Simulation summary

We ran r2SCAN with spin-orbit coupling on orthorhombic AlKSb4 (Pnma) (temperature: 300, doping: 20) and found that its transport effective mass of electrons for n = 10²⁰ cm⁻³ at room temperature is 0.24 m_0, its doping-optimized n-type power factor at room temperature for a 10 fs scattering time is 4.4 μW/(cm K²), its peak thermoelectric power factor (PF) for electrons along the most favorable axis at room temperature with a constant relaxation time of 10 fs is 8.8 μW/(cm K²), its inertial (conductivity) effective mass at room temperature with 10²⁰ holes/cm³ is 0.45 m_0, its p-type PF_max (300 K, τ = 10 fs) is 3.3 μW/(cm K²) and its peak thermoelectric power factor (PF) for holes along the most favourable axis at room temperature with a constant relaxation time of 10 fs is 6.4 μW/(cm K²).